DFT results

Calculations on the reaction of adsorbed AlH3F with adsorbed RuOF3 to form adsorbed RuHOF3 and AlH2F on Ru(0001) with RPBE//rev-vdW-DF2 (remark: the path may rise further; only an estimate, as no saddle converged) yield an activation barrier from the separately adsorbed reactants of 1.19 eV.

With LDA on r2SCAN+rVV10 geometries, we obtain for a free-standing (101) film of 10 cation layers cut from polar orthorhombic (Pca21) HfO2 (polar axis c, bare) (remark: not checked against measurements) an energy of the crystal that it was cut from relative to the bulk monoclinic (P21/c) phase of 48.6 meV per cation.

With HSE06 ΔSCF on r2SCAN+rVV10 geometries, we obtain for an O atom (bonded to Ru) of intact adsorbed RuO4 on clean a-InGaZnO4 slab (0.86 nm⁻² coverage) (remark: not checked against measurements; one small patch, and a learned potential made the glass; less sure, as electrons probably drifted into a level that the hole pulls down) a core-level O 1s binding-energy shift (relative to O bonded to Ru in gaseous RuO4) of -1.80 eV.

Calculations on the reaction O-[C3H9Si]* + MoO2Cl2 → O-MoOCl2(O[C3H9Si])* at a full inhibitor layer of (dimethylamino)trimethylsilane (bound by SiMe3(NMe2) + H* → SiC3H9* + C2H7N; 2.5 per nm²), less one molecule per cell, on α-cristobalite SiO2(101) with 4.9 single silanols per nm² (1.63 nm² cell, gas at 10 Pa) with transition-state theory on HSE06-D3(BJ)//r2SCAN+rVV10 (remark: not checked against measurements; with estimated vibrations) yield a log10 of the rate constant of the reaction from the adsorbed state in s⁻¹ (400 °C) of -4.3.

Calculations on the gas-phase dissociation nBuSH⁻ (in loosely held pieces) → CH3CH2CH2CH2S + H⁻ (parent molecule: 1-butanethiol) with ωB97M-V//ωB97X-D3(BJ) (remark: not checked against measurements; the ion is at best metastable) yield a dissociation energy at 0 K of 2.30 eV.

Calculations on a lithium-for-silicon substitution in alpha-Si3N4 (substitutional on Wyckoff letter c (multiplicity 6), nitrogen coordination number 4, mean neighbour distance 1.74 Å) with r2SCAN with HSE06 band edges + a polaron self-interaction correction (remark: an unsure finite-size correction; a charge may not be stable) yield a zero phonon line (electron capture at charge -2) of 3.26 eV, a relaxation energy (electron capture at charge -2) of 0.98 eV, a mean phonon energy (electron capture at charge -2) of 86 meV, a lower bound on the Huang Rhys factor (electron capture at charge -2) of 11.5, a classical barrier to nonradiative capture (electron capture at charge -2) of 1.31 eV and an emission width at 300 K (electron capture at charge -2) of 0.71 eV.

With LAK with a full core hole on r2SCAN geometries, we obtain for an O atom (neighbours Zn at 1.94 Å (which has 4 O), In at 2.09 Å (6 O), In at 2.15 Å (6 O), Zn at 2.17 Å (5 O)) in amorphous In-Ga-Zn oxide (In:Ga:Zn = 4:2:3) (defect-free, quenched sample 2, 1 eV broadening, energy scale calibrated to ZnO's measured peak) (remark: such values missed their lab check; a learned potential made the glass) an onset of the O K-edge absorption (where the cross-section reaches 0.25 Mb) of 531.66 eV, a centroid of the O K-edge absorption (over 528 to 548 eV) of 538.41 eV, a peak energy of the O K-edge absorption (1st of 3 peaks) of 533.8 eV, a peak energy of the O K-edge absorption (2nd of 3 peaks) of 538.3 eV and a peak energy of the O K-edge absorption (3rd of 3 peaks) of 540.3 eV.

With transition-state theory on r2SCAN-D4//PBE0-D3(BJ), we obtain for the gas-phase reaction Ru(EtCp)(dmpd) + H2O → Ru(EtCp)(OH) + Hdmpd (dmpd: 2,4-dimethylpentadienyl) (remark: not checked against measurements; the saddle lies below the separated products; the barrier from the reactants' complex may be much higher) a log10 of the rate per molecule in s⁻¹ under 100 Pa of the co-reactant (200 °C) of -8.9, a log10 of the rate per molecule in s⁻¹ under 100 Pa of the co-reactant (300 °C) of -5.5 and a log10 of the rate per molecule in s⁻¹ under 100 Pa of the co-reactant (400 °C) of -3.2.

Calculations on the reaction SnH4(g) + H* → SnH3* + H2(g) (exchange with a surface group; the two bonds swap partners) at a surface Ge atom next to Si on hydrogen-terminated Si(001)-2×1 surface (cell cross-section 2.36 nm² parallel to the surface) with rev-vdW-DF2//r2SCAN+rVV10 (remark: not checked against measurements) yield an activation barrier (from the adsorbed state) of 1.61 eV, a transition-state energy (relative to the separated reactants) of 1.39 eV, a reverse barrier (from the adsorbed products) of 2.11 eV and an overall barrier (largest rise from any state to a later one, desorption included) of 1.61 eV.

With ωB97M-V//ωB97X-D3(BJ), we obtain for the gas-phase dissociation SiMe3Br⁻ (in loosely held pieces) → SiMe2Br⁻ + CH3 (remark: not checked against measurements; the ion is at best metastable) a dissociation energy at 0 K of 1.59 eV.

With r2SCAN+rVV10, we obtain for the band of the Si-H stretch of SiH bonded to three Si (2 modes per cell) at the reacting site before the step BH3(g) → BH2* + H* (at two bonded surface atoms (bare Si and bare Si)) on Si(110) covered with hydrogen except at the reacting site (cell covering 1.3 square nanometres) (remark: not checked against measurements; this method's intensities are noisy on Si and Ge, and weak ones by twofold or more) an infrared intensity (per cell, field normal to the surface) of 21 km/mol.

Calculations on the band of the N-H stretch of weakly hydrogen-bonded NH2 bonded to Al and N (one mode per cell) at the reacting site after the step N2H4(g) → N2H3* + H* (at two bonded surface atoms (bare Al and bare N)) on clean AlN(10-10) (cell covering 1.2 square nanometres) with PBEsol (remark: the product may have lower forms) yield a mean length of the stretching bonds of 1.052 Å.

With HSE06 on r2SCAN geometries, we obtain for a Zn atom (neighbours O at 1.98, 2.08, 2.09 and 2.16 Å; nearest metal Zn at 2.75 Å; 1.79 Å from the defect) at an O vacancy (charge +1; the missing O was bonded to 2 Ga and 1 Zn; nearest metals Ga at 1.6 Å, Zn at 1.8 Å, Ga at 2.0 Å, Ga at 3.3 Å and Ga at 3.4 Å) in amorphous mixed oxide of indium, gallium and zinc in the atomic proportions 1:1:4 (remark: not checked against measurements; a learned potential made the glass; it may ionize in a larger cell; the isotropic part lacks core polarization; this form is never the stable one in HSE06) an isotropic ⁶⁷Zn hyperfine coupling of 99.0 MHz, a principal ⁶⁷Zn hyperfine value (smallest in size) of 92.0 MHz, a principal ⁶⁷Zn hyperfine value (middle in size) of 96.0 MHz and a principal ⁶⁷Zn hyperfine value (largest in size) of 108 MHz.

With rev-vdW-DF2, we obtain for the reaction Rh(EtCp)* → Rh(cyclo[C(CHCH3)CHCHCHCH])* + H* on Rh(111) precovered with 4.0 N per nm² (1.01 nm² cell) (remark: this method puts whole depositions too far uphill) a reaction energy (each species adsorbed separately) of 0.38 eV.

With harmonic transition-state theory on RPBE//rev-vdW-DF2, we obtain for the conversion of adsorbed MoI4 and adsorbed SiCl3 into adsorbed MoI3 and adsorbed SiCl3I on Si-terminated Mo3Si(110) a log10 of the forward rate constant in s⁻¹ (200 °C, per site at unit coverages) of 1.5, a log10 of the forward rate constant in s⁻¹ (300 °C, per site at unit coverages) of 3.5 and a log10 of the forward rate constant in s⁻¹ (400 °C, per site at unit coverages) of 4.9.

With transition-state theory on rev-vdW-DF2//r2SCAN+rVV10, we obtain for the reaction PH3(g) + H* → PH2* + H2(g) (exchange with a surface group; the two bonds swap partners) at a surface Ge atom on H-terminated Ge(111) (cell cross-section 1.25 nm² parallel to the surface) (remark: not checked against measurements) a log10 of the rate of crossing the barrier in s⁻¹ (from the gas at 1 Torr, per free site, 300 °C) of -11.5, a log10 of the rate of crossing the barrier in s⁻¹ (from the gas at 1 Torr, per free site, 400 °C) of -9.3 and a log10 of the rate of crossing the barrier in s⁻¹ (from the gas at 1 Torr, per free site, 500 °C) of -7.6.

Calculations on Ca1 Ir1 Si3 (I4mm) (r2SCAN-relaxed structure) with r²SCAN yield a ballistic conductance per area (across the (001) plane) of 0.517 ×10¹⁵ S/m², a ballistic conductance per area (across the (100) plane) of 0.439 ×10¹⁵ S/m², a ballistic conductance per area (across the (110) plane) of 0.451 ×10¹⁵ S/m², a ballistic conductance per area (across the (101) plane) of 0.468 ×10¹⁵ S/m² and a ballistic conductance per area (across the (111) plane) of 0.457 ×10¹⁵ S/m².

With r²SCAN, we obtain for In at the Σ5 symmetric tilt grain boundary with [001] tilt axis and (210) GB plane in bcc Mo (substitutional at the most compressed Mo site, one solute per 0.89 nm²) (remark: this method missed its lab check) a segregation energy from a substitutional site in bulk Mo (negative if bound) of -0.12 eV.

With ωB97M-V without VV10//ωB97X-D3(BJ), we obtain for gaseous OsMe (name: methylosmium) (remark: not checked against measurements) a mean static electronic polarizability of 10.6 Å³.

Calculations on dissociation of adsorbed CH3CHC into CH2CHC* and H* on Si-terminated NiSi2(111) with rev-vdW-DF2 (remark: not checked against measurements) yield a reaction energy (each species adsorbed separately) of 0.08 eV.

Calculations on gaseous [Bi(OEt)3]2 with PBE0-D3(BJ) yield a dipole moment of 1.67 D, a HOMO energy of -7.09 eV, a theoretical HOMO-LUMO gap of 5.96 eV, a zero-point energy of 1104.1 kJ/mol, a standard entropy at 298 K of 828 J/(mol K) and a harmonic wavenumber of the strongest infrared band of 1137 cm-1.

Calculations on the reaction N-H* + SiHCl3 → N-SiHCl2* + HCl on a-Si2N2O with NH2, OH and NH surface densities of 1.7, 3.4 and 3.4 nm⁻² (at a gas pressure of 10 Pa, in a 1.18 nm² simulation cell) with transition-state theory on optB88-vdW//r2SCAN+rVV10 (remark: r2SCAN+rVV10 missed its lab check on sticking probabilities; includes a surface proton's move; its edge-sharing tetrahedra may be unusually reactive; one patch of a glass that a learned potential made; the slab has a lower form; with estimated vibrations) yield a log10 of the rate constant of the reaction from the adsorbed state in s⁻¹ (250 °C) of 8.7.

With harmonic transition-state theory on r2SCAN+rVV10//rev-vdW-DF2, we obtain for the reaction of adsorbed Ir(CO)3 with adsorbed AlH3Cl to form adsorbed IrH(CO)3 and AlH2Cl on Ir(111) (remark: the same calculation in rev-vdW-DF2 missed its lab check on barriers; a bond is so stretched that an adsorbate may be little more than its pieces; an earlier saddle may be higher) a log10 of the forward rate constant in s⁻¹ (200 °C, per site at unit coverages) of 8.9, a log10 of the forward rate constant in s⁻¹ (300 °C, per site at unit coverages) of 9.7, a log10 of the forward rate constant in s⁻¹ (400 °C, per site at unit coverages) of 10.2 and a log10 of the backward rate constant in s⁻¹ (300 °C, per site at unit coverages) of 11.7.

Calculations on the gas-phase ion-pair formation e⁻ + GaHMe → GaH⁺ + CH3⁻ + e⁻ with CCSD(T)//ωB97X-D3(BJ) (remark: not checked against measurements) yield a thermochemical threshold energy at 0 K of 9.86 eV.

Calculations on GaAs (F-43m) with Be on 3.12% of the Ga sites (6.9×10²⁰ cm⁻³) (periodic array of neutral dopants, at the undoped r2SCAN lattice, no spin-orbit coupling) with LAK on r2SCAN geometries (remark: not checked against measurements) yield a Fermi level below the valence band edge (undoped host with as many holes in rigid bands) of 0.222 eV and a density of states at the Fermi level (undoped host with as many holes in rigid bands) of 4.9e+21 per eV per cm³.

Calculations on a Ga atom (bonded to 4 O; 3.88 Å from the defect) at an O vacancy holding one H (charge -1; as H on metal; the missing O was bonded to 3 Ga; nearest metals Ga at 2.1 Å, Ga at 2.2 Å, Ga at 2.3 Å, Ga at 3.1 Å and Ga at 3.7 Å) in a-InGaO (In:Ga = 1:5) with r²SCAN (remark: not checked against measurements; a learned potential made the glass; metals trap two of the electrons, and in HSE06 such forms are almost never as stable as charge +1; includes a lasting rearrangement of the glass; without the cell's charged background, about 0.2 eV higher per unit of positive charge; with the core hole its sign may differ) yield an initial-state Ga 1s binding-energy shift (relative to its element's mean in the defect-free film) of 0.24 eV and an initial-state Ga 1s binding-energy shift (relative to the same atom without the defect) of 0.03 eV.

With r2SCAN+rVV10, we obtain for SiH2(NMe2)2 adsorbed on a free monolayer of MoS2 (non-dissociative adsorption, θ = 0.72 nm⁻²) a deformation energy of the surface of 0.00 eV, a deformation energy of the adsorbate of 0.04 eV, an interaction energy of the deformed adsorbate and surface of -0.50 eV and a nonlocal dispersion term of the adsorption energy of -0.36 eV.

With rev-vdW-DF2, we obtain for substitutional Mo at the Ti site 4.7 Å below the Si-terminated C54-TiSi2(111) surface (lattice parameters a < b < c) (remark: the clean surface is partly reconstructed) a height of Mo above the clean surface's top atoms of -4.70 Å, a displacement of Mo from the lattice site of 0.02 Å, a distance from Mo to the nearest Si of 2.54 Å, a Bader charge of Mo of 0.14 e and a largest displacement of a host atom of 0.05 Å.

Calculations on Heusler LiPd2Ge (Fm-3m) (r2SCAN structure) with r2SCAN + SOC + Boltzmann transport with a constant relaxation time (remark: the same calculation in r2SCAN missed its lab check on Hall coefficients for a constant mean free path; the lattice has imaginary phonons at 295 K in one or more functionals) yield an ordinary weak-field Hall coefficient at 295 K (negative if electron-like) of 0.331 ×10⁻¹⁰ m³/C.

With HSE06 ΔSCF on HSE06+D3(BJ) geometries, we obtain for an Al atom (bonded to 5 O at 1.80 to 1.94 Å; 5.2 Å into the amorphous Al2O3 from the interface) in a stack of amorphous Al2O3 on SnO(001) (remark: atoms' shifts narrowly missed their lab check; one small model of the interface; the frozen core made Al's shifts 12% off in test molecules) a core-level Al 2p binding-energy shift (relative to the mean line inside the amorphous Al2O3) of 0.34 eV.

With r2SCAN+rVV10, we obtain for the reaction Si-N + HF → Si-F + H-N of one molecule with one Si-N bond in amorphous SiCN:H with a hydrogen content of 39 at.% (simulation cell Si36N22C28H54) (typical-bond average, N = 3) (remark: this method missed its lab check on reaction energies; the glass is a bond-switching model; at some sites the attacked bond doesn't fully break) a reaction energy (from the free gas and the empty glass, negative if favourable) of -0.28 eV.

With DD-PBE0, we obtain for oxygen vacancy in amorphous In–Ga–Zn–O (In:Ga:Zn = 3:1:2) (168-atom cell, configuration 1) (remark: a learned potential made the glass; not checked against measurements; corrected for the glass's own relaxation) a long-range migration barrier from the deepest site (charge +2) of 1.35 eV.